Calculations on B₄Mn₂SiW₂ (Immm) with r²SCAN yield a maximum atomic magnetic moment μ_max of 2.28 μ_B, a spontaneous magnetization of 0.58 T, an absolute spin polarisation at the Fermi level of 5 % and a magnetic energy difference ΔE = E_other − EFM (lowest-energy other order) of 6 meV per magnetic atom.
Calculations on Cr₁₅KS₂₄ (P2/m) with r²SCAN (remark: the magnetic order is undecided) yield a maximum atomic magnetic moment μ_max of 2.76 μ_B, a spontaneous magnetization of 0.44 T, an absolute spin polarisation at the Fermi level of 100 % and a magnetic energy difference ΔE = E_other − EFM (lowest-energy other order) of -3 meV per magnetic atom.
With r²SCAN, we obtain for Al₄Nb₁₀Zn (I4/m) a maximum atomic magnetic moment μ_max of 0.27 μ_B, a spontaneous magnetization of 0.17 T, an absolute spin polarisation at the Fermi level of 6 % and a magnetic energy difference ΔE = E_other − EFM (lowest-energy other order) of 12 meV per magnetic atom.
Calculations on Bi₆N₈O₃₂RhTh (Cm) with r²SCAN+rVV10 (remark: the magnetic order is undecided) yield a maximum atomic magnetic moment μ_max of 2.19 μ_B, a spontaneous magnetization of 0.06 T and a magnetic energy difference ΔE = E_other − EFM (lowest-energy other order) of 0.0 meV per magnetic atom.